At the HSE06-D3(BJ)//r²SCAN+rVV10 with a CCSD(T) cluster correction level, the etch step (*O)3Si(NH2) + HF(g) → (*O)3SiF + NH3(g) (HF replacing NH2, with a neighbouring group of the surface as the proton's relay) on α-cristobalite SiO₂(101) with 4.9 NH₂ per nm² (in-plane cell area of 1.63 nm²) (remark: not checked against measurements; the surface is metastable, as it has a lower form) shows an adsorption energy ΔE_ads of the unreacted species (more negative = more strongly bound) of -0.55 eV, an energy of reaction for infinitely separated reactants and products of -0.83 eV, a reaction energy from separated reactants to adsorbed products of -1.10 eV and a desorption energy E_des of the volatile product of 0.28 eV.
According to ωB97M-V//r²SCAN+rVV10 with a CCSD(T) cluster correction, the reaction Ge-H* + ZnEt2 → Ge-Et* + ZnHEt (ligand's swap with surface hydrogen) on H-saturated Ge(100)-(2×1) dimer surface, one H per dimer atom (surface supercell of 1.28 nm²) (remark: not checked against measurements) has an E_ads of the unreacted molecule (negative = bound) of -0.62 eV, an E_rxn (separated products vs. separated reactants) of -0.19 eV, a reaction energy from separated reactants to adsorbed products, before desorption of -0.71 eV and a desorption energy E_des (gaseous product) of 0.52 eV.
According to HSE06-D3(BJ)//r²SCAN+rVV10, the etch step (*Si)GeHCl2 + H(g) → *Si• + GeH2Cl2(g) (H• breaking the last Ge-Si back bond, from the Ge side) on Si(111) with a single hydrogen atom chemisorbed on each first-layer silicon atom (in-plane cell area of 1.15 nm²) (remark: not checked against measurements) has an adsorption energy ΔE_ads of the unreacted species (more negative = more strongly bound) of -0.02 eV and an energy of reaction for infinitely separated reactants and products of -0.44 eV.
According to RPBE//r²SCAN+rVV10, the etch step (*N)2SnF2 + HF(g) → (*N)SnF3···*NH (HF adding across the Sn-N back bond; once the site has reacted with 1 HF; Sn in place of the reacting Si atom; the site also has a dative bond to *NH2) on β-Si₃N₄(0001) slab capped with 6.0 NH₂/nm² and 6.0 NH/nm² (in-plane cell area of 1.50 nm²) (remark: not checked against measurements) has an adsorption energy ΔE_ads of the unreacted species (more negative = more strongly bound) of -0.45 eV and a reaction energy from separated reactants to product of -0.19 eV.